## amorphous InGaZnO4, Ga atom (bonded to 4 O; 3.11 Å from the defect) at an O vacancy holding two H (charge +2; as one H on metal and a hydroxyl; the missing O was bonded to 3 In and 1 Zn; nearest metals Zn at 1.7 Å, In at 2.2 Å, In at 2.3 Å, In at 2.5 Å and Zn at 3.0 Å)
r2SCAN meta-GGA results
remark: such values missed their lab check; a learned potential made the glass
quadrupole coupling C_Q of ⁷¹Ga: -18.6 MHz
field-gradient asymmetry η: 0.36

## amorphous In-Ga-Zn-O (In:Ga:Zn = 3:1:1), Ga atom (bonded to 4 O; 3.76 Å from the defect) at interstitial H (charge -1; as a hydroxyl; nearest metals Ga at 2.4 Å, Zn at 2.7 Å, Ga at 2.8 Å, Zn at 2.8 Å and Zn at 3.0 Å)
HSE06 on r2SCAN geometries results
remark: such values missed their lab check; a learned potential made the glass; it may ionize in a larger cell; metals trap two of the electrons, and in HSE06 such forms are almost never as stable as charge +1; includes a lasting rearrangement of the glass
quadrupole coupling C_Q of ⁷¹Ga: 20.7 MHz

## Ga$_2$O$_3$ (amorphous), Ga atom (bonded to 4 O; 2.61 Å from the defect) at an O vacancy holding one H (charge +1; as H on metal; the missing O was bonded to 3 Ga; nearest metals Ga at 1.8 Å, Ga at 1.8 Å, Ga at 2.6 Å, Ga at 3.1 Å and Ga at 3.4 Å)
LAK on r2SCAN geometries results
remark: such values missed their lab check; a learned potential made the glass
quadrupole coupling C_Q of ⁷¹Ga: -27.7 MHz

## gallium zinc oxide (amorphous, 5 Ga per 1 Zn), Ga atom (neighbours O at 1.84, 1.84 and 1.88 Å; H at 1.55 Å; nearest metal Zn at 3.01 Å; 1.55 Å from the defect) at an O vacancy holding one H (charge -1; as H on metal; the missing O was bonded to 2 Ga and 2 Zn; nearest metals Ga at 1.4 Å, Ga at 1.7 Å, Ga at 2.1 Å, Ga at 3.0 Å and Ga at 3.6 Å)
HSE06 on r2SCAN geometries results
remark: such values missed their lab check; a learned potential made the glass; metals trap two of the electrons, and in HSE06 such forms are almost never as stable as charge +1; the sign means little, as η is near 1
quadrupole coupling C_Q of ⁷¹Ga: 21.0 MHz
field-gradient asymmetry η: 0.90

## amorphous In-Ga-Zn-O (In:Ga:Zn = 1:1:2), Ga atom (bonded to 4 O and 1 H; to 4 O without the defect; 1.70 Å from the defect) at interstitial H (charge -1; as H on metal; nearest metals Zn at 1.7 Å, Ga at 1.7 Å, Zn at 2.9 Å, Zn at 3.0 Å and In at 3.3 Å)
r2SCAN meta-GGA results
remark: such values missed their lab check; a learned potential made the glass; usually not the lowest form at this charge; includes a lasting rearrangement of the glass
quadrupole coupling C_Q of ⁷¹Ga: 11.8 MHz
field-gradient asymmetry η: 0.07

## amorphous In-Ga-Zn oxide (In:Ga:Zn = 1:2:1), Ga atom (bonded to 5 O; to 4 O without the defect; 2.55 Å from the defect) at an O vacancy holding two H (charge +2; as one H on metal and a hydroxyl; the missing O was bonded to 1 In, 2 Ga and 1 Zn; nearest metals Ga at 1.7 Å, Ga at 2.2 Å, In at 2.4 Å, Zn at 2.5 Å and Zn at 3.6 Å)
LAK on r2SCAN geometries results
remark: such values missed their lab check; a learned potential made the glass
quadrupole coupling C_Q of ⁷¹Ga: -13.7 MHz

## amorphous In-Ga-Zn-O (In:Ga:Zn = 2:1:1), Ga atom (bonded to 4 O; 3.01 Å from the defect) at an O vacancy holding two H (charge +2; as one H on metal and a hydroxyl; the missing O was bonded to 1 In, 1 Ga and 2 Zn; nearest metals In at 1.8 Å, Zn at 2.0 Å, Zn at 2.2 Å, Ga at 2.4 Å and Zn at 3.6 Å)
LAK on r2SCAN geometries results
remark: such values missed their lab check; a learned potential made the glass; the sign means little, as η is near 1
quadrupole coupling C_Q of ⁷¹Ga: -8.9 MHz

## amorphous In-Ga-Zn-O (In:Ga:Zn = 2:2:1), Ga atom (bonded to 4 O; 3.01 Å from the defect) at interstitial H (charge +1; as a hydroxyl; nearest metals Ga at 2.4 Å, Zn at 2.6 Å, In at 2.7 Å, Ga at 2.8 Å and In at 2.9 Å)
HSE06 on r2SCAN geometries results
remark: such values missed their lab check; a learned potential made the glass
quadrupole coupling C_Q of ⁷¹Ga: 25.5 MHz

## amorphous In-Ga-Zn-O (In:Ga:Zn = 5:1:6), Ga atom (neighbours O at 1.84, 1.85 and 1.87 Å; H at 1.64 Å; nearest metal Zn at 3.01 Å; 1.64 Å from the defect) at an O vacancy holding two H (charge +2; as one H on metal and a hydroxyl; the missing O was bonded to 1 In, 1 Ga and 1 Zn; nearest metals Zn at 1.7 Å, Ga at 2.0 Å, In at 2.8 Å, Zn at 3.3 Å and Zn at 3.3 Å)
HSE06 on r2SCAN geometries results
remark: such values missed their lab check; a learned potential made the glass
quadrupole coupling C_Q of ⁷¹Ga: -15.8 MHz
field-gradient asymmetry η: 0.33

## amorphous In-Ga-Zn-O (In:Ga:Zn = 1:3:2), Ga atom (bonded to 4 O; to 5 O without the defect; 3.59 Å from the defect) at an O vacancy (charge 0; the missing O was bonded to 3 Ga; nearest metals Ga at 1.4 Å, Ga at 1.7 Å, Ga at 1.9 Å, Zn at 3.5 Å and Zn at 3.5 Å)
LAK on r2SCAN geometries results
remark: such values missed their lab check; a learned potential made the glass
quadrupole coupling C_Q of ⁷¹Ga: 24.4 MHz

## indium gallium oxide (amorphous, 1 In per 5 Ga), Ga atom (neighbours O at 1.91, 1.93, 2.00 and 2.10 Å; H at 1.57 Å; nearest metal Ga at 3.09 Å; 1.57 Å from the defect) at an O vacancy holding one H (charge -1; as H on metal; the missing O was bonded to 1 In and 2 Ga; nearest metals Ga at 1.9 Å, In at 2.0 Å, Ga at 2.4 Å, Ga at 3.4 Å and Ga at 3.6 Å)
HSE06 on r2SCAN geometries results
remark: such values missed their lab check; a learned potential made the glass; metals trap two of the electrons, and in HSE06 such forms are almost never as stable as charge +1; the sign means little, as η is near 1
quadrupole coupling C_Q of ⁷¹Ga: -20.8 MHz
field-gradient asymmetry η: 0.92

## amorphous In-Ga oxide (In:Ga = 2:1), Ga atom (bonded to 4 O; 3.29 Å from the defect) at interstitial H (charge -1; as H on metal; nearest metals Ga at 1.8 Å, In at 1.8 Å, In at 2.9 Å, Ga at 3.0 Å and Ga at 3.3 Å)
LAK on r2SCAN geometries results
remark: such values missed their lab check; a learned potential made the glass; usually not the lowest form at this charge
quadrupole coupling C_Q of ⁷¹Ga: 22.4 MHz

## amorphous In-Ga-Zn-O (In:Ga:Zn = 3:1:2), Ga atom (bonded to 4 O at 1.82 to 1.87 Å) (the lower in coupling of 2 such), pristine, quenched model 5
r2SCAN with semicore states results
remark: such values missed their lab check; a learned potential made the glass
quadrupole coupling C_Q of ⁷¹Ga: -10.0 MHz